Simulation summary

[PBEsol ΔSCF on r2SCAN geometries] α-quartz SiO2 in P3221, Ge on Si's site next to S on O's site, charge 0, atom: S with 1 Si at 2.08 Å and 1 Ge at 2.14 Å, part of the defect (remark: such values missed their lab check, which had only other elements): S 2p XPS chemical shift vs. S on the O site (q = 0) = 0.32 eV